Calculated properties

[RPBE//rev-vdW-DF2] O2(ads) → 2 O(ads) on Cp-covered Rh(111) (1.9 Cp nm⁻²), in-plane cell area 1.57 nm² (remark: any barrier to entering the layer is left out): energy of the transition state relative to the gas-phase reactant = -0.93 eV
[HSE06 on r²SCAN geometries] non-crystalline InGaZnO4 formed by cooling at 3 kelvin per picosecond, O atom (bonded to 1 Ga and 2 Zn; 3.98 Å from the defect) at an O vacancy holding one H (charge +1; as H on metal; the missing O was bonded to 2 In and 1 Ga; nearest metals Ga at 1.8 Å, In at 2.0 Å, In at 2.4 Å, Zn at 3.2 Å and Zn at 3.3 Å) (remark: such values missed their lab check; a learned potential made the glass): quadrupole coupling C_Q of ¹⁷O = 5.37 MHz
[r²SCAN+rVV10] polar orthorhombic (Pca2_1) HfO2, Si on 6.25% of cation sites, dopants filling adjacent cation planes in turn, planes normal to the polar phase's c axis, mechanically free, Hf30Si2O64 cell, lowest of the unconstrained pathways found for reversing the polarization of 32 formula units: volume per cation site (at the transition state) = 32.98 Å³, calculated band gap (at the transition state) = 4.85 eV
[r²SCAN+rVV10] bare Mo(110), reaction Mo(NtBu)2(NMe2)2 → Mo(NtBu)2(NMe2)* + NMe2* (Mo(NtBu)2(NMe2)2 = bis(tert-butylimido)bis(dimethylamido)molybdenum) at a full inhibitor layer of aniline (bound by aniline → C6H6N* + ½ H2; 2.6 per nm²), 1.54 nm² cell (remark: not checked against measurements; from a constrained structure, not a true saddle): transition-state energy (relative to the separated reactants) = 2.62 eV, activation barrier (from the adsorbed state) = 3.57 eV, shift of the transition-state energy by the inhibitor (inhibited less uninhibited surface, each at its best site) = 7.28 eV
[rev-vdW-DF2] an adatom of K on free-standing monolayer h-BN (remark: not checked against measurements): binding energy of the free neutral atom to the sheet (positive if bound) = 0.19 eV
[transition-state theory on r²SCAN+rVV10] otherwise hydrogen-terminated Si(001) 2x1 surface, reaction SiHCl3(g) → SiHCl2* + Cl* (dissociative adsorption; SiHCl2 goes to the Ge atom and Cl to the Si atom) at neighbouring atoms of two dimers in one row (bare Si and bare Ge), A = 2.36 nm² per surface cell (remark: this method missed its lab check on barriers): log10 of the rate constant of crossing the barrier in s⁻¹ (from the adsorbed state, 800 °C) = 10.8, log10 of the rate constant of crossing the barrier in s⁻¹ (from the adsorbed state, 1000 °C) = 11.0
[r²SCAN+rVV10] rutile TiO2 with 2 In for Ti and 1 Mo for Ti in 8 formula units, lowest arrangement found, stress-free, space group Imm2 (remark: not checked against measurements): largest displacement of O from its ideal site = 0.20 Å
[ωB97X-D3(BJ)] gaseous HfCp2F2⁺, doublet, cation of: bis(cyclopentadienyl)difluorohafnium: Hirshfeld charge on the Hf atom = 0.69 e, least positive Hirshfeld charge on one cyclopentadienyl ligand = 0.31 e, most positive Hirshfeld charge on one cyclopentadienyl ligand = 0.52 e, Hirshfeld charge on each F atom = -0.26 e, Hirshfeld spin population on the Hf atom = 0.03, lowest Hirshfeld spin population on one cyclopentadienyl ligand = 0.27
[CCSD(T)//ωB97X-D3(BJ)] appearance of Cl⁺ from gaseous SF5Cl under electron impact (co-products: SF5 + 2 e⁻) (remark: not checked against measurements): thermochemical threshold energy at 0 K = 15.43 eV
[optB88-vdW//r²SCAN+rVV10] amorphous Si3N4 with 4.3×10¹⁴ cm⁻² NH2 and 4.3×10¹⁴ cm⁻² NH, trichloro(cyclopentadienyl)hafnium adsorbed on a full inhibitor layer of acetic acid (bound by AcOH + NH2* → C2H3O2* + NH3; 4.3 per nm²), less one molecule per cell,, A = 1.16 nm² per cell (remark: not checked against measurements; one patch of a glass that a learned potential made; the slab has a lower form): molecular adsorption energy (negative if bound) = -1.50 eV
[r²SCAN+rVV10] a 5-atom Nb cluster on monolayer WSe2, lowest heaped or upright form (remark: the program warned about an electronic state): shortest Nb-Nb distance within the cluster = 2.34 Å, shortest distance to a surface Se atom = 2.50 Å, net Bader charge on the cluster = 1.55 e, net Hirshfeld spin moment on the cluster = 0.6 μB, adhesion energy against the free cluster frozen in this shape (positive if bound) = 3.83 eV
[r²SCAN molecular dynamics] Al2O3, O recoil, corundum-type, 4-fold Al coordination, 190-atom cell, T = 0 K, single 24.8 eV recoil event along [-0.77 -0.23 1 0.05], 53° from the vector to a bonded neighbor, aimed to pass 0.6 Å from the O atom 2.5 Å ahead: time of the highest potential energy = 53.6 fs, distance of the struck atom from its site (at the highest potential energy) = 3.09 Å, closest Al-Al approach in the cell = 2.45 Å, closest Al-O approach in the cell = 1.46 Å, closest O-O approach in the cell = 1.31 Å
[HSE06] wurtzite AlN (space group P63mc), N on Al's site, charge -2, spin 1, about Cs symmetry, nucleus: Al with 4 N at 1.88 to 1.90 Å, 5.41 Å from the atom with the most spin, mean of 2 alike (remark: rough, as it's sensitive to the k-mesh; the isotropic part lacks core polarization): isotropic ²⁷Al hyperfine coupling a = 3.28 MHz, axial ²⁷Al hyperfine coupling b (A∥ = a + 2b) = 0.21 MHz
[r²SCAN ΔSCF] amorphous Ga-Zn-O with Ga:Zn = 5:1, Zn atom (neighbours O at 1.90, 1.94, 1.97 and 1.98 Å; nearest metal Zn at 2.81 Å), sample 1, generated by quenching, no defect introduced (remark: not checked against measurements; a learned potential made the glass): core-level Zn 2p binding-energy shift (relative to its element's mean in the defect-free film) = -0.54 eV
[ωB97M-V//ωB97X-D3(BJ)] the gas-phase dissociation Ru(EtCp)Et⁻ → RuEt⁻ + EtCp (remark: not checked against measurements; spin-contaminated): dissociation energy at 0 K = 3.99 eV
[LAK on r²SCAN geometries] amorphous 3:1:2 indium-gallium-zinc oxide, O atom (bonded to 2 In and 1 Ga; 3.14 Å from the defect) at interstitial H (charge -1; as H on metal; nearest metals Zn at 1.6 Å, Zn at 1.7 Å, Ga at 3.1 Å, In at 3.3 Å and In at 3.3 Å) (remark: such values missed their lab check; a learned potential made the glass; usually not the lowest form at this charge): quadrupole coupling C_Q of ¹⁷O = 4.87 MHz
[CCSD(T)//PBE0-D3(BJ)] gas-phase reaction Nb((CH3)3CN)(N(CH3)2)3 → Nb(N(CH3)2)3 + (CH3)3CN (remark: not checked against measurements; a species has a lower, rearranged form): reaction enthalpy at 298 K = 569.9 kJ/mol
[HSE06-D3(BJ)//r²SCAN+rVV10] amorphous HfO2 with 6.7 F/nm², reaction Hf(PMe3)* + PMe3(g) → Hf(PMe3)2* at a top Hf atom (originally bonded to 5 F and 1 O), surface area of 1.19 nm² per cell (remark: not checked against measurements; a state may be metastable; crowded by its periodic images; one patch of a glass that a learned potential made; the surface is metastable, as it has a lower form): reaction energy of the ligand's uptake = -0.53 eV
[PBEsol] anatase-type TiO2 containing 1 oxygen vacancy and 2 Ti-site Nd for every 16 formula units, lowest in energy of the arrangements tried, cell shape and volume relaxed, space group P1 (remark: not checked against measurements): lowest zone-center optical phonon (47-atom cell, no LO-TO splitting) = 50 cm-1, highest zone-center optical phonon (47-atom cell, no LO-TO splitting) = 867 cm-1
[r2SCAN] amorphous In-Ga-Zn oxide (In:Ga:Zn = 1:1:2), Zn atom (bonded to 4 O; 2.48 Å from the defect) at interstitial H (charge -1; as H on metal; nearest metals Zn at 1.7 Å, In at 2.0 Å, Zn at 2.5 Å, Ga at 3.1 Å and Zn at 3.1 Å) (remark: not checked against measurements; a learned potential made the glass; usually not the lowest form at this charge; without the cell's charged background, about 0.2 eV higher per unit of positive charge; with the core hole its sign may differ): initial-state Zn 1s binding-energy shift (relative to its element's mean in the defect-free film) = -0.16 eV, initial-state Zn 1s binding-energy shift (relative to the same atom without the defect) = -0.04 eV
[rev-vdW-DF2] surface reaction CH3N(CH2)CHCHN(CH2)CH3* → CH3N(CH2)CHCN(CH2)CH3* + H* on the Ni-terminated δ-Ni2Si(100) surface (axes b < a < c) (remark: this method missed its lab check): activation barrier from the adsorbed reactant = 1.31 eV
[a collision-limit estimate on CCSD(T)//PBE0-D3(BJ)] gas-phase reaction SiF3I → SiF3 + I (remark: not checked against measurements): log10 of an upper bound on the high-pressure rate constant in s⁻¹ (200 °C) = -19.5, log10 of an upper bound on the high-pressure rate constant in s⁻¹ (300 °C) = -13.2, log10 of an upper bound on the high-pressure rate constant in s⁻¹ (400 °C) = -8.8
[a collision-limit estimate on PBE0-D3(BJ)] gas-phase reaction In(MeCp)3 → In(MeCp)2 + MeCp (remark: not checked against measurements; a species has a lower, rearranged form): log10 of an upper bound on the high-pressure rate constant in s⁻¹ (200 °C) = -0.1, log10 of an upper bound on the high-pressure rate constant in s⁻¹ (300 °C) = 3.7, log10 of an upper bound on the high-pressure rate constant in s⁻¹ (400 °C) = 6.4
[optB88-vdW//rev-vdW-DF2] TaH on N-terminated ε-TaN(10-11) (remark: the same calculation in rev-vdW-DF2 missed its lab check): formation energy (against Ta(s) and H2(g)) = 0.44 eV
[CCSD(T)//PBE0-D3(BJ)] gas-phase reaction Ti(NHEt)(NMe2)3 → Ti(NH2)(NMe2)3 + C2H4 (remark: not checked against measurements): activation enthalpy at 298 K (one step) = 270.5 kJ/mol
[PBE0-D3(BJ)//ωB97X-D3(BJ)] gas-phase dissociative electron attachment e⁻ + Mo(NtBu)(NMe2) → Mo(NtBu)⁻ + NMe2 (remark: not checked against measurements): thermochemical threshold energy at 0 K = 2.85 eV
[r²SCAN+rVV10] 4H-SiC(0001) with all surface Si atoms passivated by one OH each, etch step (*C)3Si(OH) + H2O(g) + H2O(g) → (*C)2Si(OH)2 + *CH + H2O(g) (H2O breaking the Si-C back bond, with a second H2O as the proton's relay), simulation cell of 0.98 nm² (remark: not checked against measurements; on the hexagonally stacked one of this polytype's two terraces): co-adsorption energy of both molecules before reaction (negative if bound) = -1.10 eV, reaction energy (from the separated reactants to the separated products) = 1.94 eV, reaction energy (from the separated reactants to the separated products, at the best site found) = 1.67 eV, reaction energy (from the separated reactants to the adsorbed products, before desorption) = 1.39 eV
[r²SCAN+rVV10] Pca2₁ HfO2 with 12.5% Ta on cation sites and 6.25% N on anion sites, fully relaxed, single Hf28Ta4O60N4 SQS: effective coordination number of N = 3.8, mean bond length of N = 2.097 Å
[r²SCAN on r²SCAN+rVV10 geometries] gaseous N,N-dimethylpropylamine (NMe2Pr), C atom (bonded to 2 H and 2 C), free gas-phase molecule: Bader charge of C (ground state) = 0.08 e, Bader charge of C (with the core hole, counting its charge) = -1.09 e
[r2SCAN] Ir (space group Fm-3m), interstitial H at the coherent twin boundary on (111) (remark: not checked against measurements): segregation energy (on the lowest site in the fault, negative if bound) = -0.002 eV
[r²SCAN+rVV10] In-doped wurtzite AlN with In on 8.33% of cation sites, (0001) film, +2% biaxial strain, Al44In4N48 SQS cell, homogeneous polarization switching via the h-BN-like structure (remark: this method missed its lab check; real films switch at far lower fields): intrinsic coercive field from the path's steepest slope (forward) = 31.4 MV/cm, intrinsic coercive field from the path's steepest slope (backward) = 31.3 MV/cm
[r2SCAN] amorphous 4:1:1 indium-gallium-zinc oxide, O atom (bonded to 2 In and 1 Ga at 1.85 to 2.17 Å), sample 2, generated by quenching, no defect introduced (remark: such values missed their lab check; a learned potential made the glass): quadrupole coupling C_Q of ¹⁷O = 4.38 MHz, field-gradient asymmetry η = 0.21